Calculated properties

Within DFT-HSE06, the (111) surface of ScRhTe in F-43m (ending in half a plane of Te over Sc, from the bulk band edges) is found to have an E_vac − E_CBM of 3.45 eV.

Within r2SCAN+rVV10 with HSE06 band edges, the H interstitial (H_i) in SrCa2BiN in P4/mmm (at the allowed chemical potentials that minimize its formation energy) (remark: further charges may be stable) is found to have a defect formation energy at mid-gap of 0.39 eV.

Within r2SCAN with HSE06 band edges, CaTe2O5 in P21/c is found to have a p-type doping limit above the VBM of 1.41 eV and an n-type doping limit (E_CBM − E_F) of 1.31 eV.

Within DFT-r2SCAN, the (10-10) surface of Ba6PdCu in P-31c (ending in Ba4Cu over Ba4Pd2) is found to have a surface energy per unit area of 0.36 J m-2.

A (001)-oriented surface of PZO in Pbam (Pb2O2 termination above O, from the bulk band edges) was studied in DFT-r2SCAN, where its E_vac − E_CBM equals 1.89 eV.

InAlS2 in C2/m was studied in r2SCAN+rVV10, where its average volume per atom equals 24.9 Å³/atom.

A (10-14)-oriented surface of LaSb5O12 in R-3m (half a plane of Sb termination above SbO) was studied in DFT-r2SCAN, where its calculated band gap energy at the crystal face equals 2.43 eV.

Within DFT-r2SCAN, a (11-20)-oriented surface of rhombohedral BTO (half a plane of O termination above BaTiO) is found to have a position of filled surface states above the valence band edge of 0.21 eV and an average surface stress (f_xx + f_yy)/2 (positive in tension) of 0.1 N/m.

Within r2SCAN+rVV10 with HSE06 band edges, a vacancy on the Te sublattice (V_Te) in ordered Hg0.125Cd0.875Te in F-43m (crystallographic site 16e at (0.87, 0.87, 0.87), synthesis conditions most favoring the defect) (remark: further charges may be stable) is found to have a defect formation energy at mid-gap of 1.79 eV.

Interstitial Bi in Bi2Mo3O12 in P21/c was studied in DD-RSH-CAM, where its ε(+3/+2) − E_v equals 3.04 eV and its E_c − ε(+3/+2) equals 1.43 eV.

A vacancy on the S sublattice (V_S) in Hf2N2S in Immm was studied in DFT-HSE06 (remark: further charges may be stable), where its ε(+2/+1) − E_v equals 1.41 eV, its E_c − ε(+2/+1) equals 1.79 eV, its ε(+1/0) − E_v equals 1.99 eV, its E_c − ε(+1/0) equals 1.21 eV, its ε(0/-1) − E_v equals 2.93 eV and its E_c − ε(0/-1) equals 0.27 eV.

Within r2SCAN with HSE06 band edges, Mn on Hf's site in HfGe2O6 in C2/c (in the growth that favours it most) (remark: further charges may be stable) is found to have a formation energy E_f of the defect with charge -1 for a Fermi level at the top of the valence band of 4.17 eV and a formation energy E_f of the defect with charge -2 for a Fermi level at the top of the valence band of 8.50 eV.